Calculated properties

Within PBEsol, SrCa3Ge2 (Pmc21) (remark: without LO-TO splitting) is found to have a maximum zone-center phonon frequency (no LO-TO splitting) of 215 cm-1.
A neutral H interstitial in Cu6ZnGa (P-6m2) (24-atom cell) was studied in LDA, where its near-Fermi-level density of states (DOS, window half-width ≈ 0.4 eV) equals 0.279 states/eV per atom.
A neutral Pd-on-Sn antisite (site 5 of 5) in PdAu2Cu4Sn5 (P3m1) (36-atom cell, from the pure elements) was studied in PET-MAD-S 1.6 (machine-learned potential), where its formation energy E_f equals 0.38 eV.
The point defect Si_In in InGa5P6 (R3) (1 out of 4) was studied in PET-OMAD-S (machine-learned potential), where its energy of substitution equals -0.17 eV.
Within HSE06, a neutral Mg vacancy in Ca3MgAg2 (P4/mmm) (24-atom cell, from the pure elements) (remark: doubtful: it includes the strain energy of another functional's geometry) is found to have a formation energy E_f of 0.65 eV.
Within HSE06, the NbFeNi2(100) surface (I4/mmm) (film thickness 9.0 Å) is found to have a net magnetization of 0.64 Bohr magnetons per atom.
BaHfAsPO8 (Cm) was studied in LAK (remark: doubtful), where its harmonic average of the effective mass of holes over crystal directions equals 3.969 m₀.
The point defect O_i (q = 0) in SrMgRh4 (F-43m) (24-site supercell, all Δμ = 0 relative to the elemental phases) was studied in BLYP (remark: doubtful: it includes the strain energy of another functional's geometry), where its formation energy E_f equals -1.32 eV.
Within OFR2, the Ga2Al3O8(100) surface (C2/m) (film thickness 13.5 Å) is found to have a near-Fermi-level density of states (DOS, window half-width ≈ 0.2 eV) of 0.570 states/eV per atom.
Within r2SCAN, CaAg2SnGe (Cmcm) is found to have an E_f of -0.30 eV per atom.
the Ni3Cu2Ga(100) surface (Cmmm) (film thickness 7.3 Å) was studied in HSE06, where its near-Fermi-level density of states (DOS, window half-width ≈ 0.2 eV) equals 0.366 states/eV per atom.
The point defect Pb_Te (q = 0) in rocksalt lead(II) telluride (Fm-3m) (periodic cell with 32 atoms) was studied in r2SCAN (remark: doubtful: the moment doesn't fit the electron count, so bands are partly filled on this k-mesh), where its total spin moment per cell equals 0.996 μ_B and its highest spin moment of any atom equals 0.193 μ_B.
Within r2SCAN+D3(BJ), the point defect In_Ta in tantalum(IV) sulfide (R-3m) (1 out of 8) is found to have a lattice constant a of 3.427 Å, a lattice parameter c of 35.70 Å, a ⟨d_NN⟩ (dopant site, 6-fold coordination) of 2.555 Å and a lattice volume change on a per-atom basis of 2.954 %.
The (010) surface of Ba5Ca (Amm2) (4.3 Å film) was studied in PBEsol, where its WF equals 2.37 eV.
The (110) surface of Mg2La3Ag (P4/mmm) (11.0 Å film) was studied in HSE06 (remark: doubtful: it includes the strain energy of another functional's geometry), where its surface energy γ equals 0.85 J/m².
Within HISS, the (100) surface of TaCo3 (I4/mmm) (5.4 Å film) (remark: doubtful: the cells may be in different spin or electronic states, so their differences needn't come from the stated change) is found to have a net magnetization of 1.16 Bohr magnetons per atom.
The (010) surface of Sc5MoN6 (C2/m) (14.0 Å film) was studied in HSE12s, where its near-Fermi-level density of states (DOS, window half-width ≈ 0.2 eV) equals 0.379 states/eV per atom.
Within r2SCAN, Cd substituting for Y in BaYF5 (C2/c) (1 in 4) is found to have a calculated largest energy gap near the Fermi level of 5.824 eV and a calculated E_LUMO − E_HOMO of 0.953 eV.
The point defect Os_Ir (site 2 of 2) in Mg3IrO6 (R-3) (1 out of 4) was studied in sX-LDA (remark: not the ground state; doubtful), where its calculated largest energy gap near the Fermi level equals 0.867 eV, its calculated E_LUMO − E_HOMO equals 0.867 eV, its total spin moment per cell equals 5 μ_B and its highest spin moment of any atom equals 1.939 μ_B.
Within HSE06, a neutral B-on-P antisite (site 3 of 6) in Ga2B2P3Sb (P1) (32-atom cell) is found to have a calculated E_LUMO − E_HOMO of 0.000 eV.
Sr2SbSnP (P21/m) was studied in OFR2 (remark: doubtful), where its harmonic average of the effective mass of holes over crystal directions equals 2.397 m₀.
The (11-20) surface of TaCo2NiSi5 (P3m1) (7.6 Å film) was studied in HSE06, where its calculated energy gap equals 0.00 eV.
Within r2SCAN+D3(BJ), Y3AgZn2 (P4/mmm) is found to have a near-Fermi-level density of states (DOS, window half-width ≈ 0.2 eV) of 0.774 states/eV per atom.
Within HSE06, a neutral Al vacancy (8-fold site) in Ru2NiAl2 (I4mm) (25-atom cell) is found to have a near-Fermi-level density of states (DOS, window half-width ≈ 0.4 eV) of 0.699 states/eV per atom.